First-principles data

According to DFT-PBEsol, EuGaO3 (space group C2/m) (uniaxial strain ε = +1.6% along [100]) has a first-shell Eu bond distance (max.) of 2.424 angstrom and a ⟨ε_⊥⟩ of -0.548 %.